Computed values

Within r2SCAN, Cu<sub>2</sub>CdSiTe<sub>2</sub>S<sub>2</sub> in Fmm2 is found to have a largest shear thickness coupling k2 of 1.2 %, a largest clamped film e31f of 0.26 C/m² and a largest harvesting figure of 0.66 GPa.
Cu<sub>2</sub>ZnGeTe<sub>2</sub>S<sub>2</sub> in C2 was studied in r2SCAN, where its largest shear thickness coupling k2 equals 0.2 %, its largest clamped film e31f equals 0.13 C/m² and its largest harvesting figure equals 0.1 GPa.
Within r2SCAN, Ba3SrMg2Si4O14 in Cm is found to have a largest shear thickness coupling k2 of 0.4 %, a largest clamped film e31f of 0.17 C/m² and a largest harvesting figure of 0.47 GPa.
Within r2SCAN+rVV10 and r2SCAN, CaLaPS in R3m is found to have a largest shear thickness coupling k2 of 0.2 %, a largest clamped film e31f of 0.13 C/m² and a largest harvesting figure of 0.11 GPa.
Within r2SCAN, RbCd(CO<sub>3</sub>)F in P-6c2 is found to have a largest shear thickness coupling k2 of 0.0 %, a largest clamped film e31f of 0.03 C/m² and a largest harvesting figure of 0.01 GPa.
Gd<sub>3</sub>FeO<sub>6</sub> in Cmc2<sub>1</sub> was studied in r2SCAN+U and HSE06, where its largest shear thickness coupling k2 equals 0.9 %, its largest clamped film e31f equals 0.28 C/m² and its largest harvesting figure equals 0.57 GPa.
Within r2SCAN+U and HSE06, FeTa<sub>3</sub>(PO<sub>4</sub>)<sub>6</sub> in R3 is found to have a largest shear thickness coupling k2 of 0.1 %, a largest clamped film e31f of 0.10 C/m² and a largest harvesting figure of 0.13 GPa.
Ca<sub>4</sub>SbPO in I4mm was studied in r2SCAN, where its largest shear thickness coupling k2 equals 1.7 %, its largest clamped film e31f equals 0.30 C/m² and its largest harvesting figure equals 0.5 GPa.
La<sub>3</sub>AlSe<sub>6</sub> in Cmc2<sub>1</sub> was studied in r2SCAN+rVV10 and r2SCAN, where its largest shear thickness coupling k2 equals 0.1 %, its largest clamped film e31f equals 0.13 C/m² and its largest harvesting figure equals 0.14 GPa.
CuMnGaS<sub>3</sub> in Cm was studied in r2SCAN and HSE06, where its largest shear thickness coupling k2 equals 0.9 %, its largest clamped film e31f equals 0.19 C/m² and its largest harvesting figure equals 0.48 GPa.
Within r2SCAN+rVV10 and r2SCAN, HgCd2S3 in Cc is found to have a largest shear thickness coupling k2 of 7.8 %, a largest clamped film e31f of 0.55 C/m² and a largest harvesting figure of 2.6 GPa.
Within r2SCAN+rVV10 and r2SCAN, Mg<sub>2</sub>HgZn<sub>2</sub>Se<sub>5</sub> in I-4m2 is found to have a largest shear thickness coupling k2 of 3.5 %, a largest clamped film e31f of 0.33 C/m² and a largest harvesting figure of 1.1 GPa.
Within r2SCAN, BiMg2SbO6 in R3 is found to have a largest shear thickness coupling k2 of 1.7 %, a largest clamped film e31f of 0.65 C/m² and a largest harvesting figure of 2.8 GPa.
Within r2SCAN and HSE06, Na6CoSe4 in P63mc is found to have a largest shear thickness coupling k2 of 6.5 %, a largest clamped film e31f of 0.36 C/m² and a largest harvesting figure of 1.6 GPa.
ZrTi<sub>2</sub>Pt<sub>4</sub>Sb<sub>4</sub> in I-42m was studied in r2SCAN, where its largest shear thickness coupling k2 equals 0.4 %, its largest clamped film e31f equals 0.23 C/m² and its largest harvesting figure equals 0.28 GPa.
Within r2SCAN+U, SrYCoO<sub>4</sub> in I4mm is found to have a largest shear thickness coupling k2 of 1.6 %, a largest clamped film e31f of 0.82 C/m² and a largest harvesting figure of 3.4 GPa.
Within r2SCAN+rVV10 and r2SCAN, W<sub>3</sub>MoSe<sub>6</sub>S<sub>2</sub> in P3m1 is found to have a largest shear thickness coupling k2 of 0.0 %, a largest clamped film e31f of 0.05 C/m² and a largest harvesting figure of 0.02 GPa.
RhSi<sub>2</sub>O(PO<sub>4</sub>)<sub>3</sub> in P321 was studied in r2SCAN, where its largest shear thickness coupling k2 equals 0.0 %, its largest clamped film e31f equals 0.04 C/m² and its largest harvesting figure equals 0.04 GPa.
Within r2SCAN, Al<sub>2</sub>AsP in I-42d is found to have a largest shear thickness coupling k2 of 0.0 %, a largest clamped film e31f of 0.03 C/m² and a largest harvesting figure of 0 GPa.
Within r2SCAN, Zn2SeS in P-4m2 is found to have a largest shear thickness coupling k2 of 0.1 %, a largest clamped film e31f of 0.06 C/m² and a largest harvesting figure of 0 GPa.
beta-CuAlCl<sub>4</sub> was studied in r2SCAN+rVV10 and r2SCAN, where its largest shear thickness coupling k2 equals 3.8 %, its largest clamped film e31f equals 0.16 C/m² and its largest harvesting figure equals 0.63 GPa.
Y<sub>3</sub>WO<sub>7</sub> in C222<sub>1</sub> was studied in r2SCAN+U and HSE06, where its largest shear thickness coupling k2 equals 0.0 %, its largest clamped film e31f equals 0.08 C/m² and its largest harvesting figure equals 0 GPa.
monoclinic Cu2SiS3 in Cc was studied in r2SCAN, where its largest shear thickness coupling k2 equals 0.1 %, its largest clamped film e31f equals 0.14 C/m² and its largest harvesting figure equals 0.2 GPa.
Ba3Lu4O9 in R32 was studied in r2SCAN, where its largest shear thickness coupling k2 equals 0.1 %, its largest clamped film e31f equals 0.26 C/m² and its largest harvesting figure equals 0.4 GPa.